Calculated properties

Crystal & System & Theory & Remark & C_Q (e²qQ/h) of ⁷¹Ga [MHz] & EFG tensor asymmetry \\
\hline
a-InGaZnO₄ cooled at a rate of 270 × 10¹² K/s & Ga atom (bonded to 4 O; 3.28 Å from the defect) at interstitial H (charge +1; as a hydroxyl; nearest metals Zn at 2.5 Å, In at 2.8 Å, In at 2.8 Å, Ga at 3.0 Å and In at 3.1 Å) & DFT-r2SCAN & such values missed their lab check; a learned potential made the glass & 18.9 & 0.86 \\